Relaxed structures from a DFT study of Sn on Ga's site at the As core of the 30° Shockley partial in GaAs (F-43m)

They can include metastable forms and reference structures, such as a clean host or a free molecule. Learned potentials proposed many of the starting structures, and made any amorphous part.

The defect in the dipole's cell (As288Ga287Sn, net moment 1 μB), relaxed in r2SCAN:
576
Lattice="21.4436 -19.6645 0.9696 20.3312 19.6645 -0.8532 0 0 16.0337" pbc="T T T"
As 12.498 9.409 -0.363
Ga 28.726 10.229 -0.285
As 17.201 6.135 -0.188
As 24.155 6.123 -0.153
Ga 19.521 6.943 -0.153
Ga 26.461 6.938 -0.205
As 19.493 9.396 -0.163
As 26.43 9.39 -0.208
Ga 14.833 10.217 -0.234
Ga 21.81 10.208 -0.156
As 14.857 12.677 -0.205
Ga 24.221 3.671 -0.1
As 21.81 12.663 -0.118
Ga 17.188 13.488 -0.13
Ga 24.12 13.478 -0.146
As 24.146 15.933 -0.068
Ga 15.22 0.412 0.026
As 17.251 15.943 -0.042
Ga 19.581 16.777 -0.013
As 12.973 -0.443 0.074
Ga 26.862 -2.857 0.234
Ga 12.983 -2.905 0.257
As 10.756 -3.896 0.433
As 31.643 -3.585 0.393
Ga 10.737 -6.302 0.453
Ga 31.625 -6.066 0.493
As 8.397 -7 0.6
Ga 6.116 -2.913 0.726
Ga 33.999 -2.807 0.862
As 6.182 -0.437 0.868
Ga 3.934 0.438 0.987
As 41.215 -0.424 1.108
Ga 38.927 0.413 1.165
As 4.219 2.885 1.216
Ga 6.569 3.697 1.249
As 34.16 -0.366 1.282
As 6.64 6.153 1.369
Ga 34.488 3.747 1.507
As 34.528 6.188 1.535
Ga 8.99 6.933 1.55
As 9.649 -0.665 1.598
Ga 11.332 10.257 1.614
As 11.428 2.801 1.685
As 32.19 2.995 1.675
As 13.693 6.131 1.718
Ga 29.911 6.997 1.671
As 29.895 9.436 1.693
Ga 13.745 3.673 1.791
Ga 27.681 3.679 1.849
As 27.624 6.135 1.79
Ga 16.021 6.946 1.802
As 16.003 9.402 1.784
As 22.966 9.391 1.844
Ga 18.329 10.213 1.838
Ga 25.276 10.205 1.806
As 25.269 12.658 1.841
As 18.437 2.858 1.903
As 25.385 2.856 1.908
Ga 20.749 3.672 1.916
As 20.684 6.125 1.859
Ga 22.997 6.938 1.852
As 18.341 12.67 1.877
Ga 20.66 13.487 1.896
As 23.222 -0.419 2.042
As 30.042 -0.409 1.952
Ga 11.785 0.378 2.033
Ga 25.522 0.403 2.005
As 20.708 15.944 1.984
Ga 23.024 16.774 1.965
As 16.278 -0.413 2.093
Ga 18.576 0.409 2.057
As 18.728 -16.788 2.212
Ga 21.039 -15.956 2.181
As 21.046 -3.685 2.181
Ga 16.407 -2.866 2.201
Ga 23.358 -2.87 2.186
As 21.106 -13.501 2.253
Ga 16.498 -12.668 2.311
Ga 23.425 -12.68 2.263
As 16.504 -10.219 2.33
As 23.451 -10.225 2.288
Ga 18.812 -9.404 2.287
Ga 25.775 -9.412 2.333
As 18.792 -6.952 2.265
As 25.769 -6.956 2.303
Ga 14.157 -6.152 2.338
Ga 21.103 -6.137 2.251
As 14.113 -3.698 2.281
As 28.053 -3.679 2.281
Ga 30.373 -2.821 2.319
Ga 28.095 -6.134 2.375
Ga 9.577 -2.998 2.382
Ga 32.168 0.655 2.377
As 30.452 -10.256 2.481
Ga 11.879 -9.439 2.461
As 11.864 -6.996 2.483
As 32.795 -6.932 2.534
Ga 7.24 -6.188 2.623
As 7.264 -3.736 2.689
Ga 35.137 -6.149 2.757
As 35.19 -3.692 2.845
Ga 37.545 -2.89 2.941
As 2.826 -0.422 2.986
Sn 7.639 0.341 2.982
Ga 0.54 0.421 3.039
As 37.786 -0.437 3.152
Ga 35.504 0.366 3.247
As 7.789 2.966 3.3
As 35.616 2.854 3.461
Ga 10.203 3.617 3.619
As 10.174 6.094 3.594
Ga 33.381 6.989 3.558
As 12.5 9.414 3.648
Ga 31.085 3.847 3.689
As 31.052 6.261 3.679
Ga 12.504 6.943 3.696
Ga 28.74 10.223 3.718
As 14.93 2.853 3.838
As 28.843 2.861 3.84
As 17.192 6.125 3.823
Ga 26.468 6.948 3.8
As 19.49 9.392 3.844
As 26.435 9.4 3.799
Ga 14.832 10.225 3.776
As 14.849 12.686 3.807
As 21.921 2.854 3.929
Ga 17.256 3.671 3.888
Ga 24.223 3.671 3.906
As 24.162 6.125 3.853
Ga 19.514 6.937 3.856
Ga 21.807 10.206 3.852
As 21.811 12.661 3.89
Ga 17.18 13.49 3.884
Ga 24.123 13.475 3.863
As 24.157 15.933 3.944
Ga 22.064 0.403 4.035
Ga 28.915 0.38 3.977
As 17.232 15.945 3.979
Ga 19.559 16.777 4.002
As 19.77 -0.417 4.051
As 26.63 -0.422 4.053
Ga 15.061 0.408 4.071
As 22.179 -16.782 4.18
Ga 17.576 -15.963 4.233
Ga 24.505 -15.944 4.192
As 17.579 -3.689 4.201
As 24.534 -3.692 4.214
Ga 19.881 -2.868 4.175
Ga 26.851 -2.866 4.249
As 12.737 -0.436 4.168
As 17.64 -13.505 4.298
As 24.582 -13.492 4.272
Ga 19.949 -12.682 4.265
Ga 26.915 -12.683 4.336
As 19.967 -10.226 4.288
Ga 15.351 -9.41 4.344
Ga 22.283 -9.409 4.288
As 15.33 -6.962 4.326
As 22.268 -6.956 4.265
Ga 17.633 -6.141 4.27
Ga 24.588 -6.144 4.292
Ga 12.944 -2.885 4.281
As 13.052 -10.241 4.431
As 26.952 -10.222 4.352
As 29.3 -6.933 4.406
As 31.66 -3.583 4.398
Ga 29.287 -9.406 4.458
Ga 10.678 -6.142 4.478
Ga 31.63 -6.065 4.499
As 10.642 -3.665 4.48
As 8.39 -6.993 4.606
Ga 6.142 -2.944 4.756
Ga 34.039 -2.845 4.855
Ga 32.254 0.65 4.86
As 6.216 -0.481 5.048
Ga 3.957 0.441 5.006
As 41.148 -0.422 5.139
Ga 38.859 0.415 5.207
As 4.224 2.888 5.222
As 34.376 -0.432 5.277
Ga 6.57 3.707 5.318
As 6.639 6.16 5.386
Ga 34.511 3.751 5.484
As 34.537 6.19 5.54
As 32.228 2.974 5.638
Ga 8.989 6.936 5.562
Ga 11.33 10.259 5.624
As 11.388 2.791 5.716
As 13.68 6.116 5.731
Ga 29.906 7.004 5.709
As 29.893 9.44 5.713
Ga 13.731 3.652 5.81
Ga 27.673 3.683 5.827
As 27.62 6.138 5.798
Ga 16.013 6.936 5.811
As 15.999 9.395 5.79
Ga 18.326 10.207 5.846
Ga 25.272 10.194 5.816
As 30.243 -0.352 5.947
As 18.443 2.857 5.909
As 25.378 2.855 5.916
Ga 20.753 3.671 5.922
As 20.685 6.123 5.866
Ga 22.997 6.933 5.857
As 22.962 9.385 5.852
As 25.259 12.644 5.854
As 18.34 12.663 5.882
Ga 20.659 13.483 5.903
As 16.309 -0.422 6.042
Ga 18.6 0.408 6.029
Ga 25.486 0.402 6.042
As 20.705 15.94 5.985
Ga 23.017 16.776 5.969
As 23.198 -0.423 6.066
As 18.712 -16.786 6.225
Ga 21.026 -15.953 6.194
As 21.044 -3.687 6.194
Ga 16.416 -2.874 6.195
Ga 23.354 -2.873 6.197
Ga 11.615 0.381 6.238
As 21.1 -13.498 6.263
Ga 16.505 -12.667 6.316
Ga 23.419 -12.674 6.277
As 16.507 -10.218 6.34
As 23.451 -10.219 6.297
Ga 18.814 -9.404 6.297
Ga 25.778 -9.405 6.344
As 18.792 -6.953 6.277
As 25.778 -6.947 6.312
Ga 14.166 -6.164 6.333
Ga 21.102 -6.139 6.262
As 14.125 -3.712 6.265
As 28.077 -3.659 6.285
Ga 30.402 -2.784 6.317
Ga 11.881 -9.448 6.435
As 11.871 -7.008 6.426
Ga 28.106 -6.12 6.382
As 30.452 -10.254 6.491
As 32.79 -6.931 6.546
Ga 7.234 -6.227 6.641
Ga 9.523 -3.007 6.604
As 7.231 -3.789 6.734
Ga 35.13 -6.146 6.778
As 35.173 -3.688 6.881
Ga 37.523 -2.877 6.963
As 2.803 -0.42 6.979
Ga 0.53 0.426 7.03
Ga 7.326 0.439 7.048
As 9.503 -0.614 7.248
As 37.7 -0.418 7.208
Ga 35.406 0.444 7.336
As 7.752 2.858 7.317
As 35.597 2.901 7.482
Ga 10.152 3.607 7.637
As 10.155 6.085 7.607
Ga 33.375 6.987 7.563
Ga 31.086 3.727 7.675
As 31.072 6.178 7.676
Ga 12.492 6.935 7.706
As 12.495 9.408 7.655
Ga 28.728 10.217 7.732
As 14.953 2.852 7.844
As 28.815 2.884 7.838
As 17.2 6.133 7.83
Ga 26.461 6.935 7.811
As 26.43 9.386 7.809
Ga 14.831 10.215 7.783
As 14.854 12.675 7.812
Ga 29.001 0.44 7.911
As 21.918 2.851 7.94
Ga 17.267 3.682 7.892
Ga 24.222 3.67 7.916
As 24.155 6.122 7.864
Ga 19.52 6.941 7.864
As 19.491 9.394 7.853
Ga 21.808 10.206 7.861
As 21.806 12.661 7.899
Ga 17.185 13.486 7.888
Ga 24.116 13.475 7.872
As 26.702 -0.41 8.029
Ga 15.216 0.411 8.047
As 17.244 15.941 7.977
As 24.134 15.93 7.952
Ga 19.571 16.776 8.009
As 12.968 -0.46 8.119
As 19.736 -0.417 8.066
Ga 22.035 0.399 8.053
As 22.177 -16.779 8.186
Ga 24.505 -15.945 8.203
As 17.57 -3.688 8.211
As 24.544 -3.684 8.22
Ga 19.873 -2.868 8.183
Ga 26.863 -2.858 8.25
Ga 17.575 -15.957 8.25
As 17.638 -13.5 8.309
As 24.582 -13.492 8.279
Ga 19.948 -12.68 8.277
As 19.97 -10.225 8.298
Ga 22.285 -9.407 8.299
As 15.321 -6.964 8.337
As 22.274 -6.953 8.274
Ga 17.626 -6.142 8.279
Ga 24.594 -6.139 8.299
Ga 12.992 -2.922 8.283
Ga 26.915 -12.68 8.352
As 13.035 -10.23 8.436
As 26.95 -10.22 8.364
Ga 15.342 -9.415 8.353
As 29.295 -6.933 8.417
As 31.643 -3.584 8.411
Ga 29.285 -9.406 8.468
Ga 10.735 -6.31 8.473
Ga 31.624 -6.065 8.511
As 10.76 -3.899 8.468
As 8.399 -7.015 8.617
Ga 6.099 -2.909 8.754
Ga 33.999 -2.806 8.88
As 6.124 -0.437 8.953
Ga 3.888 0.447 9.017
As 41.189 -0.425 9.146
Ga 38.908 0.414 9.193
As 4.214 2.889 9.235
As 34.161 -0.365 9.3
Ga 6.578 3.691 9.312
As 6.636 6.148 9.397
Ga 34.488 3.745 9.524
As 34.528 6.186 9.551
Ga 8.983 6.935 9.575
Ga 11.33 10.256 9.633
As 11.432 2.81 9.696
As 32.189 2.994 9.692
As 13.693 6.131 9.735
Ga 29.911 6.991 9.688
As 29.896 9.429 9.711
As 9.587 -0.627 9.787
Ga 13.751 3.675 9.808
As 27.624 6.133 9.807
Ga 16.022 6.946 9.819
As 16.003 9.402 9.8
Ga 25.275 10.2 9.822
As 18.441 2.858 9.919
As 25.385 2.855 9.924
Ga 20.752 3.672 9.932
Ga 27.681 3.677 9.866
As 20.685 6.124 9.876
Ga 22.997 6.936 9.868
As 22.965 9.389 9.86
Ga 18.329 10.213 9.855
As 18.34 12.669 9.894
As 25.267 12.652 9.856
Ga 20.66 13.486 9.915
As 30.042 -0.408 9.97
Ga 25.523 0.402 10.021
As 20.706 15.942 10.001
Ga 23.02 16.775 9.985
As 16.299 -0.418 10.098
As 23.224 -0.42 10.057
Ga 11.776 0.392 10.055
Ga 18.591 0.409 10.067
As 18.721 -16.787 10.232
Ga 21.031 -15.952 10.204
As 21.048 -3.685 10.198
Ga 16.419 -2.871 10.214
Ga 23.359 -2.87 10.203
As 21.102 -13.498 10.274
Ga 16.498 -12.67 10.328
Ga 23.421 -12.678 10.287
As 16.505 -10.221 10.347
As 23.449 -10.223 10.308
Ga 18.813 -9.405 10.304
As 18.793 -6.954 10.282
As 25.768 -6.953 10.323
Ga 21.104 -6.138 10.268
As 14.129 -3.712 10.296
As 28.053 -3.678 10.299
Ga 30.373 -2.82 10.336
Ga 25.773 -9.409 10.355
Ga 14.166 -6.165 10.352
Ga 28.094 -6.133 10.394
Ga 9.563 -3.022 10.404
Ga 32.168 0.655 10.395
As 30.45 -10.255 10.5
Ga 11.884 -9.455 10.471
As 11.876 -7.017 10.488
As 32.793 -6.933 10.551
Ga 7.24 -6.207 10.636
As 7.257 -3.762 10.696
Ga 35.135 -6.149 10.775
Ga 7.503 0.406 10.812
As 35.188 -3.692 10.863
Ga 37.542 -2.89 10.961
As 2.813 -0.424 11.017
Ga 0.532 0.423 11.069
As 37.778 -0.437 11.18
Ga 35.498 0.366 11.271
As 7.804 2.825 11.295
As 35.613 2.855 11.481
Ga 10.181 3.593 11.627
As 10.168 6.076 11.608
Ga 33.381 6.986 11.575
Ga 31.084 3.847 11.707
As 31.052 6.261 11.697
Ga 12.498 6.935 11.713
As 12.497 9.408 11.664
Ga 28.741 10.219 11.735
As 17.197 6.128 11.839
Ga 26.468 6.946 11.816
As 26.435 9.397 11.815
Ga 14.83 10.222 11.792
As 14.848 12.684 11.824
As 14.939 2.855 11.852
As 21.921 2.854 11.946
As 28.842 2.861 11.858
Ga 17.262 3.674 11.903
Ga 24.223 3.671 11.923
As 24.163 6.124 11.87
Ga 19.518 6.94 11.873
As 19.494 9.395 11.861
Ga 21.811 10.21 11.869
As 21.819 12.667 11.905
Ga 17.181 13.489 11.902
Ga 24.133 13.486 11.878
Ga 28.913 0.38 11.995
As 17.234 15.944 11.996
As 24.181 15.945 11.953
Ga 19.561 16.776 12.021
As 12.792 -0.445 12.142
As 19.775 -0.417 12.067
As 26.628 -0.422 12.071
Ga 15.096 0.409 12.069
Ga 22.067 0.403 12.051
As 22.179 -16.78 12.199
Ga 24.508 -15.95 12.215
As 17.584 -3.69 12.219
As 24.532 -3.69 12.232
Ga 19.884 -2.868 12.191
Ga 17.573 -15.962 12.254
As 17.637 -13.504 12.317
As 24.583 -13.495 12.293
Ga 19.946 -12.681 12.285
As 19.965 -10.225 12.308
Ga 22.281 -9.408 12.308
As 15.333 -6.966 12.346
As 22.267 -6.954 12.284
Ga 17.635 -6.142 12.287
Ga 24.587 -6.141 12.31
Ga 12.957 -2.897 12.288
Ga 26.85 -2.865 12.267
Ga 26.916 -12.684 12.36
As 13.054 -10.245 12.448
As 26.951 -10.223 12.372
Ga 15.352 -9.413 12.362
As 29.299 -6.933 12.424
As 31.659 -3.583 12.416
Ga 29.286 -9.406 12.478
Ga 10.69 -6.174 12.478
Ga 31.63 -6.066 12.517
As 10.665 -3.709 12.465
As 8.393 -7 12.621
Ga 6.169 -2.905 12.747
Ga 34.037 -2.846 12.874
As 6.393 -0.44 12.862
Ga 32.251 0.65 12.879
Ga 4.077 0.418 12.971
As 41.149 -0.424 13.165
Ga 38.861 0.416 13.231
As 4.25 2.874 13.23
As 34.371 -0.433 13.299
Ga 6.604 3.669 13.296
As 6.651 6.134 13.391
Ga 34.509 3.753 13.504
As 34.535 6.192 13.561
Ga 8.991 6.929 13.575
Ga 11.331 10.257 13.64
As 11.406 2.798 13.715
As 32.227 2.975 13.656
As 13.687 6.121 13.746
Ga 29.905 7.006 13.728
As 29.892 9.442 13.733
Ga 13.738 3.66 13.822
Ga 27.672 3.683 13.844
As 27.619 6.139 13.816
Ga 16.018 6.942 13.827
As 16.003 9.399 13.806
Ga 25.273 10.197 13.832
As 18.444 2.859 13.926
As 25.377 2.856 13.934
Ga 20.754 3.672 13.939
As 20.686 6.124 13.883
Ga 22.998 6.935 13.874
As 22.964 9.387 13.868
Ga 18.33 10.211 13.862
As 25.262 12.647 13.869
As 18.346 12.666 13.898
Ga 20.666 13.488 13.918
As 30.241 -0.351 13.964
Ga 18.606 0.41 14.045
As 20.72 15.944 13.999
Ga 23.037 16.78 13.977
As 16.32 -0.419 14.055
As 23.195 -0.422 14.086
Ga 25.485 0.403 14.061
As 18.713 -16.786 14.243
Ga 21.028 -15.954 14.212
As 21.042 -3.685 14.214
Ga 16.417 -2.871 14.21
Ga 23.353 -2.871 14.216
Ga 11.663 0.382 14.163
As 21.1 -13.499 14.282
Ga 16.503 -12.665 14.336
Ga 23.42 -12.675 14.294
As 23.451 -10.219 14.315
Ga 18.812 -9.402 14.317
As 18.79 -6.951 14.298
As 25.776 -6.945 14.329
Ga 14.166 -6.162 14.349
Ga 21.1 -6.137 14.281
As 14.127 -3.71 14.282
As 28.076 -3.659 14.303
Ga 30.401 -2.784 14.335
As 16.505 -10.216 14.361
Ga 25.776 -9.403 14.36
As 11.874 -7.013 14.441
Ga 28.105 -6.12 14.399
As 30.453 -10.259 14.506
Ga 11.882 -9.451 14.453
As 32.791 -6.932 14.562
Ga 9.544 -3.036 14.557
Ga 7.234 -6.216 14.65
As 7.239 -3.779 14.729
Ga 35.131 -6.147 14.794
As 35.174 -3.689 14.898
Ga 37.525 -2.878 14.98
As 9.598 -0.645 15.022
As 2.878 -0.417 14.957
Ga 0.585 0.421 15.026
Ga 7.417 0.409 14.956
As 37.7 -0.419 15.227
As 7.779 2.837 15.318
Ga 35.406 0.444 15.355
As 35.598 2.901 15.499
Ga 10.168 3.596 15.645
As 10.163 6.078 15.618
Ga 33.373 6.993 15.584
Ga 31.086 3.729 15.693
As 31.071 6.181 15.695
Ga 12.495 6.936 15.721
Ga 29 0.441 15.928
As 14.953 2.854 15.86
As 28.814 2.885 15.856
Ga 17.265 3.684 15.909
As 26.701 -0.41 16.047
As 21.917 2.852 15.958
As 19.729 -0.414 16.089
Ga 22.03 0.4 16.073
As 22.192 -16.782 16.197
Ga 24.52 -15.954 16.206
As 17.564 -3.683 16.232
As 24.543 -3.684 16.238
Ga 19.868 -2.865 16.203
Ga 17.576 -15.957 16.267
As 17.638 -13.5 16.327
As 24.588 -13.499 16.29
Ga 19.948 -12.68 16.294
As 19.97 -10.224 16.316
Ga 22.285 -9.406 16.315
As 22.273 -6.952 16.291
Ga 17.621 -6.137 16.298
Ga 24.593 -6.138 16.316
Ga 26.922 -12.688 16.351
As 26.953 -10.226 16.374
Ga 15.339 -9.41 16.372
As 15.315 -6.958 16.358
As 29.296 -6.935 16.433
As 13.032 -10.223 16.46
Ga 29.286 -9.408 16.482
